First-principles data

With PBEsol, we obtain for Bi substituting for Sr in RaSrBr4 (R-3m) (1 in 4) a ΔE$_{sub}$ of 6.0 eV.
Calculations on a Cl-on-S substitution (Cl$_{S}$) (site 4 of 7) in Ga4 S7 Sn1 (Pc) (1 of 14 replaced) with HSE06 (remark: doubtful: it includes the strain energy of another functional's geometry) yield a ΔE$_{sub}$ of 1.6 eV.
Calculations on Hf substituting for Zn in Cu2ZnSnS4 (I-4) (1 in 5) with PBEsol yield a ΔE$_{sub}$ of -0.2 eV.
Calculations on a Sb-on-Te substitution (Sb$_{Te}$) in stannite Cu$_{2}$HgSiTe$_{4}$ (I$\bar{4}$2m) (1 of 16 replaced) with HSE06 (remark: doubtful: it includes the strain energy of another functional's geometry) yield a ΔE$_{sub}$ of 1.2 eV.
With HSE06, we obtain for B substituting for Si (site 5 of 8) in Si8Ge3Sn5 (P1) (1 in 16) (remark: doubtful: it includes the strain energy of another functional's geometry) a ΔE$_{sub}$ of 1.1 eV.
Calculations on a Sn-on-As substitution (Sn$_{As}$) (site 2 of 3) in As5 In6 P1 (R3) (1 of 20 replaced) with r²SCAN+D3(BJ) (remark: doubtful) yield a ΔE$_{sub}$ of 1.7 eV.
With PBEsol, we obtain for S substituting for Br in Cs2MoBr6 (Fm-3m) (1 in 24) a ΔE$_{sub}$ of 0.7 eV.
With HSE06, we obtain for a Cd-on-Ga substitution (Cd$_{Ga}$) (site 1 of 2) in Ba1 Ga4 O7 (Pmn2$_{1}$) (1 of 16 replaced) a ΔE$_{sub}$ of 5.0 eV.
Calculations on Sb substituting for Te (site 2 of 2) in RbScTe2 (R3m) (1 in 14) with vdW-DF-cx (remark: doubtful: it includes the strain energy of another functional's geometry) yield a ΔE$_{sub}$ of 1.8 eV.
Calculations on a Bi-on-Pb substitution (Bi$_{Pb}$) in La5 Pb3 S1 (P6$_{3}$/mcm) (1 of 12 replaced) with PBEsol yield a ΔE$_{sub}$ of -0.8 eV.
With PET-OMat-S (machine-learned potential), we obtain for La substituting for Ba in Ba2Au3AgGa4 (C222) (1 in 6) a ΔE$_{sub}$ of -0.4 eV.
Calculations on a Sc-on-Ti substitution (Sc$_{Ti}$) in Co1 Mn1 Pt1 Ti1 (F$\bar{4}$3m) (1 of 8 replaced) with PBEsol yield a ΔE$_{sub}$ of -0.2 eV.